DFT results

We ran HSE06 (partly with r2SCAN force constants) + T-matrix and Boltzmann transport on tungsten at an interstitial site in 4H-SiC (4H, charge q = 0, n_def = 1 × 10²⁰ cm⁻³, isotropic average) (remark: the same calculation in r2SCAN missed its lab check; from a small supercell, whose images affect the defect strongly) and found that its κL (300 K, massless defect, IFC perturbation only) is 237 W m-1 K-1.